First-principles data

crystal  space group  functional  remark  energy relative to the composition-weighted average of MgSiP<sub>2</sub> and MgSiAs<sub>2</sub> in their I-42d forms [meV/atom]
Mg<sub>2</sub>Si<sub>2</sub>AsP<sub>3</sub>  C2  SCAN+rVV10  doubtful: it includes the strain energy of another functional's geometry  2.598